Si dangling bond (backed by three Si) with added OH near the interface of nitrided SiO2 on Si(001), 1.4 Å into the Si from interface 1 by DFT-HSE06 (remark: one site in one model; the site was built around H, so may be tight; a lower structure may be missing; not checked against measurements) => passivation reaction energy (negative if exothermic) exchanging atoms with O2 molecules and H2 molecules (Fermi level at mid-gap of Si) -4.26 eV, ΔE_rxn for passivation (H₂O in, 1/2 H₂ out, EF at Si midgap, neg. = exothermic) -1.64 eV